{"formula": "Tb7MnI12", "sg": "R-3, rhombohedral", "xc": "r²SCAN+rVV10 shifted to the HSE06 gap", "n_⊥c (λ = 589 nm)": 2.35, "n_c(589 nm)": 2.55}
{"formula": "(NH4)2FeF5·H2O", "sg": "Pbcn, orthorhombic", "xc": "r²SCAN+U+rVV10", "oxygen 2p occupation number per atom": 5.1, "mean energy of the filled oxygen 2p states measured from the valence band edge [eV]": -3.14, "fluorine 2p occupation number per atom": 5.7, "mean energy of the filled fluorine 2p states measured from the valence band edge [eV]": -2.01}
{"formula": "TlCuZrF7", "sg": "Cmcm, orthorhombic", "xc": "r²SCAN", "net magnetic moment μ [μ_B/atom]": 0.00}
{"formula": "C4H14Cl2N2Pd", "sg": "P21/c, monoclinic", "xc": "r²SCAN+rVV10", "average QTAIM charge of N [e]": -1.05, "average QTAIM charge of H [e]": 0.10, "average QTAIM charge of Pd [e]": 0.70, "average QTAIM charge of C [e]": 0.29, "average QTAIM charge of Cl [e]": -0.59}
{"formula": "La2ZnRuO6", "sg": "R-3, rhombohedral", "xc": "r²SCAN shifted to the HSE06 gap", "long-wavelength refractive index": 2.40, "clamped-ion dielectric permittivity ε(∞)": 5.78, "real refractive index (589 nm)": 4.05, "Δn (long-wavelength limit)": 0.001, "birefringence (λ = 589 nm)": 0.480, "photon energy at which the direct absorption coefficient reaches 1 μm⁻¹ [eV]": 2.08}
{"formula": "Ag4(SO4)Te", "sg": "P213", "xc": "r²SCAN", "sulfur 3p occupation number per atom": 1.2, "mean energy of the filled sulfur 3p states measured from the valence band edge [eV]": -7.13, "oxygen 2p occupation number per atom": 4.9, "mean energy of the filled oxygen 2p states measured from the valence band edge [eV]": -3.93}
{"formula": "Ba4SrIn", "sg": "P4/mmm, tetragonal", "xc": "r²SCAN", "V/N [Å^3/atom]": 56.2}
{"formula": "LiMgPd2Al2", "sg": "P-3m1, trigonal", "xc": "r²SCAN", "avg. Bader vol. (Li) [Å^3]": 3.2, "avg. Bader vol. (Mg) [Å^3]": 5.6, "avg. Bader vol. (Pd) [Å^3]": 29.0, "avg. Bader vol. (Al) [Å^3]": 10.4}
{"formula": "Ag3RhF6", "sg": "C2/m, monoclinic", "xc": "r²SCAN", "effective mass of electrons at an angle of 9° to the crystallographic c axis [m₀]": 0.52, "effective mass of electrons along the crystallographic b axis [m₀]": 0.64, "effective electron mass at 9° to the a* axis [m₀]": 0.68}
{"formula": "BaSc2F8", "sg": "C2/m", "xc": "HSE", "calculated band gap [eV]": 8.03}
{"formula": "Cs4CdZnSn2", "sg": "C2/m", "xc": "r²SCAN", "hole eff. mass (b direction) [m₀]": 0.79, "hole band mass in a direction inclined at 4° to [001] [m₀]": 1.8, "effective mass of holes at 4° to the bc-plane normal [m₀]": 2.4}
{"formula": "NaPtCd2", "sg": "Fm-3m, cubic", "xc": "r²SCAN", "formation energy per atom [eV/atom]": -0.31}